First-principles data

DFT-r2SCAN predicts that monoclinic BaTeF6 (space group #14) has a per-atom electron population of the occupied Ba(5p) states of 6.0, an occupied Ba 5p band centre relative to the VBM of -9.35 eV, a per-atom electron population of the occupied Te(5s) states of 1.6, an occupied Te 5s band centre relative to the VBM of -7.56 eV, a per-atom electron population of the occupied Te(5p) states of 1.5 and an occupied Te 5p band centre relative to the VBM of -4.88 eV.
DFT-r2SCAN predicts that cubic intermetallic LaAu4In (space group #216) has a per-atom electron population of the occupied In(5s) states of 1.4, a centre of gravity of the occupied In 5s states with respect to the Fermi energy of -5.37 eV, a per-atom electron population of the occupied In(5p) states of 2.4 and a centre of gravity of the occupied In 5p states with respect to the Fermi energy of -2.54 eV.
r²SCAN+rVV10 gives tetragonal intermetallic La3CoBi (space group #140) a per-atom electron population of the occupied La(5d) states of 2.2, a centre of gravity of the occupied La 5d states with respect to the Fermi energy of -2.15 eV, a per-atom electron population of the occupied La(4f) states of 0.2, a centre of gravity of the occupied La 4f states with respect to the Fermi energy of -1.72 eV, a per-atom electron population of the occupied Co(3d) states of 7.9 and a centre of gravity of the occupied Co 3d states with respect to the Fermi energy of -2.48 eV.
r²SCAN+U predicts that quadruple perovskite CeCu3Fe4O12 (space group #204) has a per-atom electron population of the occupied Ce(5d) states of 1.4, a centre of gravity of the occupied Ce 5d states with respect to the Fermi energy of -4.22 eV, a per-atom electron population of the occupied Ce(4f) states of 0.9, a centre of gravity of the occupied Ce 4f states with respect to the Fermi energy of -2.19 eV, a per-atom electron population of the occupied Cu(3d) states of 9.1 and a centre of gravity of the occupied Cu 3d states with respect to the Fermi energy of -3.17 eV.
DFT-r2SCAN gives Sc5Ru3 (space group P63/mcm) a per-atom electron population of the occupied Sc(3d) states of 1.8, a centre of gravity of the occupied Sc 3d states with respect to the Fermi energy of -2.01 eV, a per-atom electron population of the occupied Ru(4d) states of 7.7 and a centre of gravity of the occupied Ru 4d states with respect to the Fermi energy of -2.10 eV.
DFT-r2SCAN predicts that monoclinic intermetallic Ba3AgGa (space group #12) has a per-atom electron population of the occupied Ba(5p) states of 6.0, a centre of gravity of the occupied Ba 5p states with respect to the Fermi energy of -14.49 eV, a per-atom electron population of the occupied Ag(4d) states of 9.9, a centre of gravity of the occupied Ag 4d states with respect to the Fermi energy of -4.86 eV, a per-atom electron population of the occupied Ga(4s) states of 1.4 and a centre of gravity of the occupied Ga 4s states with respect to the Fermi energy of -5.86 eV.
DFT-r2SCAN gives tetragonal strontium platinum silver arsenide Sr2Pt4AgAs3 (space group #115) a per-atom electron population of the occupied As(4p) states of 3.8 and a centre of gravity of the occupied As 4p states with respect to the Fermi energy of -4.32 eV.
DFT-r2SCAN predicts that Ac2H4Te (space group R-3m) has a per-atom electron population of the occupied Ac(6d) states of 1.9, a per-atom electron population of the occupied Ac(5f) states of 0.4, an occupied Ac 5f band centre relative to the VBM of -1.55 eV, a per-atom electron population of the occupied H(1s) states of 1.1, an occupied H 1s band centre relative to the VBM of -2.12 eV and a per-atom electron population of the occupied Te(5s) states of 1.6.
DFT-r2SCAN predicts that rhombohedral intermetallic YAu4GaAl2 (space group #166) has a per-atom electron population of the occupied Ga(4p) states of 2.4, a centre of gravity of the occupied Ga 4p states with respect to the Fermi energy of -3.97 eV, a per-atom electron population of the occupied Al(3p) states of 2.3 and a centre of gravity of the occupied Al 3p states with respect to the Fermi energy of -4.15 eV.
r²SCAN+rVV10 gives monoclinic lead tin chloride PbSn2Cl6 (space group #14) a per-atom electron population of the occupied Pb(6s) states of 2.0, an occupied Pb 6s band centre relative to the VBM of -6.50 eV, a per-atom electron population of the occupied Pb(6p) states of 1.2, a per-atom electron population of the occupied Sn(5s) states of 1.9, an occupied Sn 5s band centre relative to the VBM of -4.16 eV and a per-atom electron population of the occupied Sn(5p) states of 1.4.
r²SCAN+rVV10 gives CsTiPo2 (space group C2/c) a per-atom electron population of the occupied Cs(5p) states of 6.0, an occupied Cs 5p band centre relative to the VBM of -8.95 eV, a per-atom electron population of the occupied Ti(3d) states of 2.8, an occupied Ti 3d band centre relative to the VBM of -1.26 eV, a per-atom electron population of the occupied Po(6p) states of 4.7 and an occupied Po 6p band centre relative to the VBM of -1.91 eV.
DFT-r2SCAN gives hexagonal intermetallic CeCuCd (space group #189) a per-atom electron population of the occupied Ce(5d) states of 2.5, a centre of gravity of the occupied Ce 5d states with respect to the Fermi energy of -1.88 eV, a per-atom electron population of the occupied Ce(4f) states of 1.2, a centre of gravity of the occupied Ce 4f states with respect to the Fermi energy of -0.28 eV, a per-atom electron population of the occupied Cu(3d) states of 9.7 and a centre of gravity of the occupied Cu 3d states with respect to the Fermi energy of -3.19 eV.